Computed values

- hcp Li (P63/mmc, No. 194), Ga_Li, 1-in-36 replacement: revPBE DOS within ~0.4 eV of EF 0.442 states/eV per atom
- Ti2CN (Pmmn, No. 59): GGA-PBEsol DOS within ~0.4 eV of EF 0.288 states/eV per atom
- Au3Li (Pm-3m, No. 221): GGA-PBE (remark: doubtful) DOS within ~0.4 eV of EF 0.249 states/eV per atom
- TaW2N3 (P-6m2), neutral N vacancy (next to 6 W), 24-atom cell: GGA-PBE DOS within ~0.4 eV of EF 0.293 states/eV per atom
- WAl4 (I4/m, No. 87): RPBE DOS within ~0.4 eV of EF 0.456 states/eV per atom
- α-MoB2 (P6/mmm, No. 191): WC DOS within ~0.4 eV of EF 0.501 states/eV per atom
- Zr2Al (I4/mcm, No. 140), V_Al⁰, simulation box of 24 atoms: GGA-PBE DOS within ~0.4 eV of EF 1.095 states/eV per atom
- TiTaSi4 (F222, No. 22): r²SCAN DOS within ~0.4 eV of EF 0.271 states/eV per atom
- HfTi2N3 (P-3m1, No. 164), Nb_Hf, 1-in-4 replacement: RPBE DOS within ~0.4 eV of EF 0.388 states/eV per atom
- YAg2Au2In (Imm2, No. 44): GGA-PBEsol DOS within ~0.4 eV of EF 0.175 states/eV per atom
- WTaS4 (P-3m1): optB88-vdW DOS within ~0.4 eV of EF 0.321 states/eV per atom
- CoNiAl2 (P4/mmm): WC DOS within ~0.4 eV of EF 0.546 states/eV per atom
- RbCd4As3 (R-3m, No. 166), C_As (4-fold site), dopant: C, 16.7%: GGA-PBEsol (remark: doubtful) DOS within ~0.4 eV of EF 0.214 states/eV per atom
- Ti3VSi2Ge2 (Pmmm, No. 47), Al_Ge, -1.6% biaxial strain in the (001) plane (indexed on the ordered cell), 25% Al doping: LDA DOS within ~0.4 eV of EF 0.727 states/eV per atom
- ZrMoIr2Si2 (Pmc21, No. 26): LDA DOS within ~0.4 eV of EF 0.510 states/eV per atom
- famatinite-type Cu3AsSe4, Hg_Cu (site 1 of 2), 1-in-12 replacement: GGA-PBEsol DOS within ~0.4 eV of EF 0.393 states/eV per atom
- GeC (Imm2, No. 44): GFN1-xTB (tight binding) DOS within ~0.4 eV of EF 0.259 states/eV per atom
- Ti2NbC3 (Immm, No. 71): GGA-PBEsol DOS within ~0.4 eV of EF 0.273 states/eV per atom, ħω_p (directional average) 5.250 eV, orientationally averaged ρλ figure of merit 11.16 10⁻¹⁶ Ω m², enthalpy of mixing ΔH_mix from the Fm-3m end members TiC and NbC -34.48 meV atom⁻¹
- Ru2Al3 (I4/mmm, No. 139), In_Al (next to 9 Al and 5 Ru), 1-in-27 replacement: optB88-vdW DOS within ~0.4 eV of EF 0.323 states/eV per atom
- MnCoPd6 (P4/mmm, No. 123): GGA-PBEsol DOS within ~0.4 eV of EF 1.104 states/eV per atom, electron spin polarization in an energy window around EF -34.52 %, maximum site-projected spin moment 3.812 μB
- SrAuSi3 (I4mm, No. 107), Cd_Au, +0.75% biaxial strain in the (001) plane (indexed on the ordered cell), 1 in 9: GGA-PBEsol DOS within ~0.4 eV of EF 0.251 states/eV per atom
- HfTi3Si8 (Amm2, No. 38), V_Ti⁰ (site 2 of 2), simulation box of 36 atoms: LDA DOS within ~0.4 eV of EF 0.271 states/eV per atom
- Zr3NbN4 (Cmmm, No. 65), V_N⁰ (next to 1 Nb and 5 Zr), simulation box of 32 atoms: GGA-PBEsol DOS within ~0.4 eV of EF 0.356 states/eV per atom
- AgSn2 (Fm-3m), neutral Ag vacancy, 24-atom cell: GGA-PBE DOS within ~0.4 eV of EF 0.520 states/eV per atom
- Hf4CN2 (I-4m2), Zr substituting for Hf (4-fold site), 1 in 20: r²SCAN DOS within ~0.4 eV of EF 0.457 states/eV per atom
- ZrPtSi2 (Pmc21, No. 26), Pt_Zr⁰, simulation box of 32 atoms: GGA-PBEsol DOS within ~0.4 eV of EF 0.424 states/eV per atom
- TiMoN2 (P-6m2, No. 187), Bi_Ti, 1-in-9 replacement: GGA-PBEsol DOS within ~0.4 eV of EF 0.434 states/eV per atom
- PtSeTe (P3m1, No. 156), V_Se⁰, simulation box of 27 atoms: optB88-vdW DOS within ~0.4 eV of EF 0.363 states/eV per atom
- lautite (CuAsS) (Pnma, No. 62): RPBE DOS within ~0.4 eV of EF 0.094 states/eV per atom
- CaZrPt6B (P4mm, No. 99), V_B⁰, simulation box of 36 atoms: GGA-PBEsol DOS within ~0.4 eV of EF 0.305 states/eV per atom
- orthorhombic Co2Si: GGA-PBE DOS within ~0.4 eV of EF 0.981 states/eV per atom, electron spin polarization in an energy window around EF -7.70 %, maximum site-projected spin moment 0.400 μB
- CuNi3I8 (C2/m): LDA DOS within ~0.4 eV of EF 0.835 states/eV per atom, electron spin polarization in an energy window around EF 3.49 %, maximum site-projected spin moment 1.010 μB